{"compound": "ZrI₂", "system": "substitutional Cl impurity at the I site (site 1 of 2) in a sheet, substitution level 1/24", "method": "DFT (PBEsol)", "electron affinity [eV]": 3.69}